PBEsol run on Li3CaGaTe4 [P-43m] finished: bulk modulus = 33 GPa
PBEsol run on HfZrPdPtSi2 [Pmc21], -0.8% biaxial strain in the (010) plane finished: lattice constant a = 3.835 Å, lattice constant b = 7.577 Å, lattice constant c = 6.499 Å, density = 11.03 g/cm³, mean distance to the nearest neighbour = 2.545 Å, shortest distance from Pd to its first shell of neighbours = 2.448 Å